Calculated properties

AgScSe2 in P-3m1, carriers: holes by PBEsol, with HSE06's band energies => acoustic phonons' share of the holes' resistance, to the nearest 5% 0.00 %, holes' density-of-states mass on HSE06's bands 0.32 mₑ
InAl2Sb3 in Cc by PBEsol, with HSE06's band energies => acoustic phonons' share of the holes' resistance, to the nearest 5% 20 %, momentum relaxation time of holes 100 fs, hole mobility from full matrix elements, along the best axis 490 cm²/(V s), size of the Seebeck coefficient with 10¹⁸ holes per cm³, by that model 380 μV/K, holes' density-of-states mass on HSE06's bands 0.54 mₑ, weighted hole mobility, the mobility times the density-of-states mass to the power 3/2 180 cm²/(V s)
HgBeTe2 in I-42d, carriers: holes by PBEsol, with HSE06's band energies => acoustic phonons' share of the holes' resistance, to the nearest 5% 10 %, holes' density-of-states mass on HSE06's bands 0.54 mₑ
BeGeN2 in P-4m2, carriers: holes by PBEsol, with HSE06's band energies => acoustic phonons' share of the holes' resistance, to the nearest 5% 15 %, holes' density-of-states mass on HSE06's bands 0.91 mₑ
InAl3Sb4 in P-43m by PBEsol, with HSE06's band energies => acoustic phonons' share of the holes' resistance, to the nearest 5% 25 %, momentum relaxation time of holes 96 fs, hole mobility from full matrix elements, along the best axis 420 cm²/(V s), size of the Seebeck coefficient with 10¹⁸ holes per cm³, by that model 390 μV/K, holes' density-of-states mass on HSE06's bands 0.63 mₑ, weighted hole mobility 210 cm²/(V s)
chalcopyrite BeSiAs2, carriers: holes by PBEsol, with HSE06's band energies => acoustic phonons' share of the holes' resistance, to the nearest 5% 25 %, holes' density-of-states mass on HSE06's bands 0.60 mₑ
1T-HfSe2 in P-3m1, carriers: holes by PBEsol, with HSE06's band energies => acoustic phonons' share of the holes' resistance, to the nearest 5% 0.00 %, holes' density-of-states mass on HSE06's bands 0.48 mₑ
chalcopyrite CuBTe2, carriers: holes by PBEsol, with HSE06's band energies => acoustic phonons' share of the holes' resistance, to the nearest 5% 25 %, holes' density-of-states mass on HSE06's bands 0.31 mₑ
HfSnO3 in R-3, carriers: holes by PBEsol, with HSE06's band energies => acoustic phonons' share of the holes' resistance, to the nearest 5% 0.00 %, holes' density-of-states mass on HSE06's bands 0.55 mₑ
2H-MoSe2 by PBEsol, with HSE06's band energies => acoustic phonons' share of the holes' resistance, to the nearest 5% 60 %, momentum relaxation time of holes 82 fs, hole mobility along c, where the crystal is tetragonal, trigonal or hexagonal 100 cm²/(V s), hole mobility from full matrix elements, along the best axis 180 cm²/(V s), size of the Seebeck coefficient with 10¹⁸ holes per cm³, by that model 440 μV/K, holes' density-of-states mass on HSE06's bands 0.90 mₑ
BN in P6_3/mmc, carriers: holes by PBEsol, with HSE06's band energies => acoustic phonons' share of the holes' resistance, to the nearest 5% 45 %, holes' density-of-states mass on HSE06's bands 7.40 mₑ
SrZnOTe in P63mc, carriers: holes by PBEsol, with HSE06's band energies => acoustic phonons' share of the holes' resistance, to the nearest 5% 5 %, holes' density-of-states mass on HSE06's bands 0.47 mₑ
ZnBe3Se4 in P-4m2, carriers: holes by PBEsol, with HSE06's band energies => acoustic phonons' share of the holes' resistance, to the nearest 5% 5 %, holes' density-of-states mass on HSE06's bands 0.52 mₑ
WMoTe2Se2 in P-6m2, carriers: holes by PBEsol, with HSE06's band energies => acoustic phonons' share of the holes' resistance, to the nearest 5% 30 %, holes' density-of-states mass on HSE06's bands 3.08 mₑ
TlLaSe2 in R-3m, carriers: holes by PBEsol, with HSE06's band energies => acoustic phonons' share of the holes' resistance, to the nearest 5% 0.00 %, holes' density-of-states mass on HSE06's bands 0.32 mₑ
Ga2SiTe in I-42d, carriers: holes by PBEsol, with HSE06's band energies => acoustic phonons' share of the holes' resistance, to the nearest 5% 10 %, holes' density-of-states mass on HSE06's bands 0.29 mₑ
MgBe4Te4S in P3m1, carriers: holes by PBEsol, with HSE06's band energies => acoustic phonons' share of the holes' resistance, to the nearest 5% 5 %, holes' density-of-states mass on HSE06's bands 0.59 mₑ
ordered W0.5Mo0.5Te2 in P-6m2, carriers: holes by PBEsol, with HSE06's band energies => acoustic phonons' share of the holes' resistance, to the nearest 5% 5 %, holes' density-of-states mass on HSE06's bands 0.59 mₑ
LiAl3GeSb2 in P3m1, carriers: holes by PBEsol, with HSE06's band energies => acoustic phonons' share of the holes' resistance, to the nearest 5% 15 %, holes' density-of-states mass on HSE06's bands 0.38 mₑ
MgBe3Se4 in P-4m2, carriers: holes by PBEsol, with HSE06's band energies => acoustic phonons' share of the holes' resistance, to the nearest 5% 5 %, holes' density-of-states mass on HSE06's bands 0.79 mₑ
Al2SnTe in I-42d, carriers: holes by PBEsol, with HSE06's band energies => acoustic phonons' share of the holes' resistance, to the nearest 5% 20 %, holes' density-of-states mass on HSE06's bands 0.70 mₑ
Ag2GaAlO4 in P-3m1 by PBEsol, with HSE06's band energies => acoustic phonons' share of the holes' resistance, to the nearest 5% 20 %, momentum relaxation time of holes 11 fs, hole mobility along c, where the crystal is tetragonal, trigonal or hexagonal 7 cm²/(V s), hole mobility from full matrix elements, along the best axis 11 cm²/(V s), size of the Seebeck coefficient with 10¹⁸ holes per cm³, by that model 730 μV/K, holes' density-of-states mass on HSE06's bands 11.77 mₑ
CdBe5Se6 in P-4m2, carriers: holes by PBEsol, with HSE06's band energies => acoustic phonons' share of the holes' resistance, to the nearest 5% 5 %, holes' density-of-states mass on HSE06's bands 0.80 mₑ
CoAu2AlO4 in P-3m1, carriers: holes by PBEsol, with HSE06's band energies => acoustic phonons' share of the holes' resistance, to the nearest 5% 5 %, holes' density-of-states mass on HSE06's bands 2.13 mₑ
ordered Ga2SiAsTe0.5Se1.5 in P3m1, carriers: holes by PBEsol, with HSE06's band energies => acoustic phonons' share of the holes' resistance, to the nearest 5% 15 %, holes' density-of-states mass on HSE06's bands 0.46 mₑ
Li2BaSiSe4 in I-42m, carriers: holes by PBEsol, with HSE06's band energies => acoustic phonons' share of the holes' resistance, to the nearest 5% 0.00 %, holes' density-of-states mass on HSE06's bands 0.74 mₑ
wurtzite AlP, carriers: holes by PBEsol, with HSE06's band energies => acoustic phonons' share of the holes' resistance, to the nearest 5% 20 %, holes' density-of-states mass on HSE06's bands 0.97 mₑ
ordered MoSe0.5S1.5 in P3m1 by PBEsol, with HSE06's band energies => acoustic phonons' share of the holes' resistance, to the nearest 5% 50 %, momentum relaxation time of holes 130 fs, hole mobility along c, where the crystal is tetragonal, trigonal or hexagonal 160 cm²/(V s), hole mobility from full matrix elements, along the best axis 410 cm²/(V s), size of the Seebeck coefficient with 10¹⁸ holes per cm³, by that model 390 μV/K, holes' density-of-states mass on HSE06's bands 0.70 mₑ
delafossite CuInO2 in R-3m, carriers: holes by PBEsol, with HSE06's band energies => acoustic phonons' share of the holes' resistance, to the nearest 5% 10 %, holes' density-of-states mass on HSE06's bands 9.72 mₑ
CdBe3Se4 in I-42m, carriers: holes by PBEsol, with HSE06's band energies => acoustic phonons' share of the holes' resistance, to the nearest 5% 0.00 %, holes' density-of-states mass on HSE06's bands 0.45 mₑ
Cu2ZnHfTe4 in P-42m, carriers: holes by PBEsol, with HSE06's band energies => acoustic phonons' share of the holes' resistance, to the nearest 5% 5 %, holes' density-of-states mass on HSE06's bands 0.55 mₑ
beta-Mg3As2, carriers: holes by PBEsol, with HSE06's band energies => acoustic phonons' share of the holes' resistance, to the nearest 5% 5 %, holes' density-of-states mass on HSE06's bands 0.51 mₑ